Computed values

HfTeSe4 (space group P2/m) | HSE06+D3 | theoretical least direct gap 1.06 eV | density 6.89 g/cm³ | energy above competing phases 71 meV/atom
Ca2Cu7 (space group R-3m) | r²SCAN, for the best-conducting or the mean polarisation | energy of the lowest plasmon for the best-conducting or the mean polarisation 8.26 eV
Zr2Ni2Pd (space group P4/mbm) | r²SCAN with the coupling to phonons | Sommerfeld coefficient γ in r2SCAN, with any correction for spin-orbit coupling 10.18 mJ/(mol K²)
CaRhCu (space group Ima2) | DFT-r2SCAN | density 6.19 g/cm³ | cohesive energy 3.98 eV/atom | states at Fermi level 0.316 per eV per atom
TlSn2Te3 (space group P-3m1) | r²SCAN+rVV10 | spin polarisation of the current, negative for the minority spin 0.00 % | root-mean-square Fermi velocity 5.26 10⁵ m/s | lowest plasma frequency of any direction 3.20 eV | resistivity times mean free path 25.5 10⁻¹⁶ Ω m² | resistivity times mean free path, along the best axis 23.5 10⁻¹⁶ Ω m² | resistivity times mean free path, along the worst axis 26.6 10⁻¹⁶ Ω m²
TaGe (space group P2_13), (100) surface | DFT-r2SCAN | work function 4.22 eV
Ba4SnO6 (space group R-3c) | DFT-HSE06 | lattice thermal conductivity along a at 300 K by the Boltzmann equation in HSE06 1.92 W/(m K) | lattice thermal conductivity along b at 300 K by the Boltzmann equation in HSE06 1.92 W/(m K) | lattice thermal conductivity along c at 300 K by the Boltzmann equation in HSE06 2.88 W/(m K) | free path beyond which half of the heat is carried at 300 K by the Boltzmann equation in HSE06 13.9 nm | mean lattice thermal conductivity with one isotope of each element at 300 K by the Boltzmann equation in HSE06 2.25 W/(m K) | share of the heat-carrying phonons' scattering that is by four-phonon collisions at 300 K by the Boltzmann equation in HSE06 8.8 %
ordered Mg0.6Hg0.4Se (space group I-4m2), wavelength: 940, thickness: 600, diameter: 5, bias: 1.2, gap: HSE06, bands: hse06, shift: -0.13 | a photodiode's simulation (drift-diffusion from r²SCAN+rVV10 and HSE06, with an input set by hand) (remark: with an input set by hand) | photodiode bandwidth 4.37 GHz | quantum efficiency at 940 nm 63 % | bandwidth-efficiency product 2.76 GHz | saturation current density 1531.4 A/cm²